Computed values

| compound | space group | functional | density of states within about 0.2 eV of the Fermi level [states/eV per atom] | mean Fermi velocity [10⁵ m/s] |
|---|---|---|---|---|
| rock-salt scandium monosulfide | Fm-3m, #225 | PW91 | 0.537 | 7.195 |